Within HSE06 ΔSCF on r2SCAN+rVV10 geometries, a P atom (bonded to 3 H, and to Hf of the surface) of intact adsorbed PH3 on clean monoclinic HfO₂(1̄11) slab (adsorbate coverage of 0.76 per nm²) (remark: not checked against measurements) is found to have a ΔBE(P 2p3/2) vs. gas-phase PH₃ (reference P bonded to 3 H) of -0.32 eV. A P atom (bonded to 3 H, and to Al of the surface) of intact adsorbed PH3 on amorphous Al₂O₃ surface with F at an areal density of 7.2 atoms/nm² (adsorbate coverage of 0.90 per nm²) was studied in r2SCAN ΔSCF on r2SCAN+rVV10 geometries (remark: not checked against measurements; one small patch, and a learned potential made the glass; the surface is metastable, as it has a lower form), where its ΔBE(P 2p3/2) vs. gas-phase PH₃ (reference P bonded to 3 H) equals 1.37 eV, its initial-state term of ΔEB(P 2p3/2) relative to P attached to 3 H in PH₃ gas equals 2.44 eV and its core-hole screening part of the P 2p3/2 CLS relative to P coordinated to 3 H in an isolated PH₃ molecule equals -1.07 eV. A P atom (bonded to 3 H, and to Ta of the surface) of intact adsorbed PH3 on adsorbate-free cubic-phase TaN(100) with structural distortion (adsorbate coverage of 0.65 per nm²) was studied in PBEsol ΔSCF on r2SCAN+rVV10 geometries (remark: not checked against measurements; the thin slab distorts; the surface is metastable, as it has a lower form; the slab is probably too thin, so it may be 0.4 eV off), where its ΔBE(P 2p3/2) vs. P bonded to 3 H in gas-phase PH₃, after adding the work function Φ of the adsorbate-free surface equals -1.86 eV. A P atom (bonded to 3 H, and to Ru of the surface) of intact adsorbed PH3 on H/Ru(0001) (1 ML, fcc hollow) (adsorbate coverage of 0.99 per nm²) was studied in RPBE ΔSCF on r2SCAN+rVV10 geometries (remark: not checked against measurements), where its ΔBE(P 2p3/2) vs. P bonded to 3 H in gas-phase PH₃, after adding the work function Φ of the adsorbate-free surface equals -1.14 eV. A P atom (in Cl2OP; bonded to O and 2 Cl, and to Cu of the surface) of reacted POCl3 (split into Cl2OP (on Cu) and Cl (on Cu)) on bare Cu(111) (coverage 1.14 per nm²) was studied in r2SCAN ΔSCF on r2SCAN+rVV10 geometries (remark: not checked against measurements; other products may be lower), where its ΔEB(P 2p3/2) with Φ of the adsorbate-free surface added, referenced to the P site bonded to O and 3 Cl in gaseous POCl₃ equals -4.31 eV, its initial-state part of the P 2p3/2 shift (relative to P bonded to O and 3 Cl in gaseous POCl3, after adding the adsorbate-free surface's work function) equals -1.29 eV and its final-state (screening) part of the P 2p3/2 shift (relative to P bonded to O and 3 Cl in gaseous POCl3, after adding the adsorbate-free surface's work function) equals -3.02 eV. A P atom (bonded to 2 Ru and 2 Al of the surface) of reacted PCl3 (split into P (on Al and Ru) and 3 × Cl (on Al and Ru)) on pristine RuAl(110) (adsorbate coverage of 1.00 per nm²) was studied in r2SCAN ΔSCF on r2SCAN+rVV10 geometries (remark: not checked against measurements; other products may be lower), where its ΔBE(P 2p3/2) vs. P bonded to 3 Cl in gas-phase PCl₃, after adding the work function Φ of the adsorbate-free surface equals -6.60 eV, its initial-state contribution to ΔCEBE(P 2p3/2) w.r.t. P bonded to 3 Cl in an isolated PCl₃ molecule, with the work function φ of the adsorbate-free slab added equals -2.72 eV and its core-hole relaxation component of the phosphorus 2p3/2 binding energy shift relative to P bonded to 3 Cl in an isolated PCl₃ molecule, vacuum-aligned by adding the work function of the adsorbate-free slab equals -3.88 eV. Within RPBE ΔSCF on r2SCAN+rVV10 geometries, a P atom (in PH2; bonded to 2 H, and to 3 Co of the surface) of reacted PH3 (split into PH2 (on Co) and H (on Co)) on bare Co(0001) (coverage 1.19 per nm²) (remark: not checked against measurements; other products may be lower) is found to have a ΔBE(P 2p3/2) vs. P bonded to 3 H in gas-phase PH₃, after adding the work function Φ of the adsorbate-free surface of -2.75 eV. Within RPBE ΔSCF on r2SCAN+rVV10 geometries, a P atom (in PH2; bonded to 2 H, and to Si and Ti of the surface) of reacted PH3 (split into PH2 (on Si and Ti) and H (on Si and Ti)) on pristine C54 TiSi₂(001) (adsorbate coverage of 0.64 per nm²) (remark: not checked against measurements; the thin slab distorts; the surface is metastable, as it has a lower form; other products may be lower) is found to have a ΔBE(P 2p3/2) vs. P bonded to 3 H in gas-phase PH₃, after adding the work function Φ of the adsorbate-free surface of -3.57 eV. Within RPBE ΔSCF on r2SCAN+rVV10 geometries, a P atom (bonded to 3 H, and to Ir of the surface) of intact adsorbed PH3 on p(2×2)-O/Ir(111) (0.25 ML, fcc hollow) (adsorbate coverage of 0.98 per nm²) (remark: not checked against measurements; at best metastable, as a reacted form is lower) is found to have a ΔBE(P 2p3/2) vs. P bonded to 3 H in gas-phase PH₃, after adding the work function Φ of the adsorbate-free surface of -0.88 eV. Within r2SCAN ΔSCF on r2SCAN+rVV10 geometries, a P atom (bonded to 3 H, and to Al of the surface) of intact adsorbed PH3 on Al(111) (clean surface) (adsorbate coverage of 0.91 per nm²) (remark: not checked against measurements) is found to have a ΔBE(P 2p3/2) vs. P bonded to 3 H in gas-phase PH₃, after adding the work function Φ of the adsorbate-free surface of -1.58 eV, an initial-state contribution to ΔCEBE(P 2p3/2) w.r.t. P bonded to 3 H in an isolated PH₃ molecule, with the work function φ of the adsorbate-free slab added of 1.65 eV and a core-hole relaxation component of the phosphorus 2p3/2 binding energy shift relative to P bonded to 3 H in an isolated PH₃ molecule, vacuum-aligned by adding the work function of the adsorbate-free slab of -3.23 eV. A P atom (bonded to 3 H, and to Co of the surface) of intact adsorbed PH3 on pristine CoSi₂(111) terminated by a complete Si–Co–Si triple layer (adsorbate coverage of 0.91 per nm²) was studied in PBEsol ΔSCF on r2SCAN+rVV10 geometries (remark: not checked against measurements), where its ΔBE(P 2p3/2) vs. P bonded to 3 H in gas-phase PH₃, after adding the work function Φ of the adsorbate-free surface equals -1.12 eV.